First-principles data

aluminum (Fm-3m, cubic), suspended (110)-oriented film, 1.13 nm in thickness,, 8-layer slab by r2SCAN (remark: this method missed its lab check on elements' work functions) → electron work function 4.17 eV
Ni(111) slab, initially bare, with H surface coverage of 6.4 atoms per square nanometre, in-plane supercell area: 0.62 nm2 by rev-vdW-DF2//r2SCAN+rVV10 (remark: its electronic state is in doubt; r2SCAN+rVV10 missed its lab check on level shifts) → E_vac − EF 5.37 eV, modification-induced work function change, ΔΦ 0.02 eV
bare Cu(111) surface, inhibitor layer of N,N-dimethylaniline (bound by PhNMe2 → C8H10N* + ½ H2), A = 1.48 nm², θ = 0.7 molecules nm⁻² by r2SCAN+rVV10 (remark: this layer may not form) → work function φ 4.08 eV
molybdenum phosphide (P-6m2, hexagonal), suspended (10-10)-oriented film, 0.84 nm in thickness,, 6 atomic planes, different top and bottom terminations (top: P), ordered array of 9.7 H adatoms per nm² on the upper surface by RPBE on rescaled r2SCAN geometries (remark: this method missed its lab check on elements' work functions) → WF (avg. of top and bottom faces) 3.98 eV
W (Im-3m), free-standing 1.19 nm diameter [111] nanowire, 19 atoms per repeat by r2SCAN (remark: this method missed its lab check on elements' work functions) → electron work function 4.60 eV
molybdenum (Im-3m, cubic), freestanding NW (wire axis ∥ [111], D = 0.6 nm), 5-atom repeat unit by RPBE on rescaled r2SCAN geometries (remark: this method missed its lab check on elements' work functions) → electron work function 3.98 eV
coherent epitaxial Al film on Mo(110), 3-layer film by r2SCAN+rVV10 → work function, φ 4.07 eV, min. distance, first deposited layer to substrate molybdenum atoms 2.65 angstrom, QTAIM (Bader) charge per atom of the first layer 0.46 e, unsigned Hirshfeld spin moment per atom in the outermost layer 0.00 Bohr magnetons
layer of atomic iodine adsorbed on silicon-terminated C49-TiSi2(021) (cell axes ordered a < c < b), periodic surface cell of 1.36 square nanometres by rev-vdW-DF2 (remark: the surface itself rearranges) → Φ at 8.8 adsorbates per nm² 5.02 eV, mean net charge per adsorbate from Bader analysis, coverage 8.8 per nm² -0.37 e
an adlayer of atomic Mo on Si-terminated hexagonal MoSi2(10-11), 1.07 nm² cell by rev-vdW-DF2 → Φ at 0.9 adsorbates per nm² 4.65 eV, mean net charge per adsorbate from Bader analysis, coverage 0.9 per nm² 0.11 e
Ir(111) slab, initially bare, with Cl surface coverage of 5.2 atoms per square nanometre, in-plane supercell area: 0.76 nm2 by rev-vdW-DF2//r2SCAN+rVV10 (remark: r2SCAN+rVV10 missed its lab check on level shifts) → E_vac − EF 4.98 eV, modification-induced work function change, ΔΦ -0.78 eV
adsorption layer of CHC on the molybdenum/nitrogen-terminated (001) facet of beta-phase Mo2N, periodic surface cell of 1.08 square nanometres by rev-vdW-DF2 (remark: the surface itself rearranges; the program warned about an electronic state) → Φ at 11.1 adsorbates per nm² 4.19 eV, mean net charge per adsorbate from Bader analysis, coverage 11.1 per nm² -0.85 e, Φ at 12.0 adsorbates per nm² 4.32 eV, mean net charge per adsorbate from Bader analysis, coverage 12.0 per nm² -0.82 e
adlayer of tmm on Ru(10-11), 0.93 nm² cell, tmm: trimethylenemethane by rev-vdW-DF2 (remark: a forced packing, past saturation) → Φ at 5.4 adsorbates per nm² 4.15 eV, mean net charge per adsorbate from Bader analysis, coverage 5.4 per nm² -0.43 e